Simulation summary

FeNi₅ intermetallic in #12
functional: EAM (force field)
softest optical mode frequency at q = 0 (negative if unstable): 118.5 1/cm